When BaGeO3 in R-3 (+1% biaxial strain in the (11-20) plane, other dimensions held) is calculated with HSE06 hybrid DFT, the calculated band gap is 4.93 eV. When BeCu$_2$SnTe$_4$ in I-4, #82 is calculated with rSCAN, the calculated band gap is 0.25 eV. When SnWS$_4$ in P2/m, #10 is calculated with DFT-LDA, the calculated band gap is 0.00 eV. We ran HSE06 hybrid DFT on MoCu3 in P4/mmm (on the lattice of TaCu3) and found that its calculated band gap is 0.00 eV. We ran HSE06 hybrid DFT on Li$_2$ThGeSe$_3$S in Pm, #6 and found that its calculated band gap is 1.73 eV. When CsScSe$_2$ in R-3m, #166 is calculated with HSE06 hybrid DFT, the calculated band gap is 2.24 eV. When Ba3V2O8 (rhombohedral, R-3m) at ambient pressure is measured, the optical gap is 4.0 eV (fundamental absorption boundary, optical absorption). When barium orthovanadate (Ba$_3$V$_2$O$_8$) in R-3m, #166 (P = 12 GPa) is calculated with HSE06 hybrid DFT, the calculated band gap is 5.56 eV. We ran HSE06 hybrid DFT on Cs$_4$AuHCl$_2$ in P2/m, #10 (uniaxial [010] strain of +0.5%) and found that its calculated band gap is 3.27 eV.